DFT results

crystal	system	method	remark	quadrupole coupling C_Q of ⁶⁷Zn [MHz]	field-gradient asymmetry η
InGaZnO4 (amorphous)	Zn atom (bonded to 5 O; 2.80 Å from the defect) at interstitial H (charge +1; as a hydroxyl; nearest metals Ga at 2.4 Å, Zn at 2.5 Å, Zn at 2.7 Å, Zn at 2.8 Å and Ga at 2.9 Å)	r2SCAN meta-GGA	such values missed their lab check; a learned potential made the glass; includes a lasting rearrangement of the glass	-31.8	0.16